DFT results

Hg1 Mo1 Se2 (R3m, rhombohedral); derived from AFQMC on cohesion (with the RPA's size correction); correlation contribution to the cohesive energy 3.41 eV per atom
Ag1 As1 Mo1 S1 (Pmn21, orthorhombic); derived from AFQMC on cohesion (with the RPA's size correction); correlation contribution to the cohesive energy 3.53 eV per atom
CsAgMoS4 (I-4); derived from AFQMC on cohesion (with the RPA's size correction); correlation contribution to the cohesive energy 2.44 eV per atom
PbSnMoO6 (P3); derived from AFQMC on cohesion (with the RPA's size correction); correlation contribution to the cohesive energy 2.83 eV per atom